First-principles data

(2×1)-reconstructed Ge(100) surface with one Ge–OH and one Ge–H per dimer, all Ge–OH on the same side of the row, Ti atom (in Cl3Ti; bonded to 3 Cl, and to O of the surface) of the adsorbed product of the step O-H* + TiCl4 → O-TiCl3* + HCl, coverage 0.78 × 10¹⁴ cm⁻² by r²SCAN on r²SCAN+rVV10 geometries (remark: the product may have lower forms) -> Q_Bader of Ti (ground state) 2.05 e
chlorinated rutile TiO2(110), with 2.6 terminal Cl and 2.6 bridging Cl per nm², surface Ti atom (bonded to 4 O and Cl, and to F of the adsorbate; 2.6 Å below the adsorbate-free surface's top heavy atom) beside reacted F2 (split into 2 × F (on Ti)), coverage 0.87 × 10¹⁴ cm⁻² by r²SCAN on r²SCAN+rVV10 geometries (remark: other products may be lower; less sure, as electrons probably drifted into a level that the hole pulls down) -> final-state Bader charge of Ti, including the core-hole charge 2.08 e